- NbW3 (space group Immm): LDA K_0 298 GPa
- BeAg2IBr3 (space group Cm): PBEsol K_0 19 GPa
- MgCd3At8 (space group I-42m): PET-MAD-S 1.6+D3(BJ) (machine-learned potential) K_0 14 GPa
- Cs₂AuF (space group R3̄m, no. 166): vdW-DF2 K_0 20 GPa
- MgCdZn₂S₄ (space group P4̄2m, no. 111): PBEsol K_0 68 GPa
- Li₂CuBiS₄ (space group I4̄2m, no. 121): HSE06 K_0 41 GPa
- antiperovskite Y₃AlC: PBEsol K_0 83 GPa
- BaAg₂Sn (space group R3̄m, no. 166): PBEsol K_0 43 GPa
- Ti₂NbSn (space group Cmcm, no. 63): PET-OMat-S (machine-learned potential) K_0 123 GPa
- InAl₂NAs₂ (space group Imm2, no. 44): PET-MAD-S 1.6 (machine-learned potential) K_0 85 GPa
- Ti₂Ta₃ (space group R3̄m, no. 166): PBEsol K_0 170 GPa
- vacancy-ordered double perovskite Cs2ZrBr6 (space group Fm-3m): PET-OMat-S (machine-learned potential) K_0 8 GPa
- LiScRhSb (space group F4̄3m, no. 216): PBEsol K_0 120 GPa
- ZrPt₂Ga (space group P6₃/mmc, no. 194): PET-MAD-S 1.6 (machine-learned potential) K_0 173 GPa
- SrSn2Te3 (space group P-3m1): rev-vdW-DF2 K_0 40 GPa
- CdSiSb2 (space group I-42d): PET-OMAD-S (machine-learned potential) K_0 49 GPa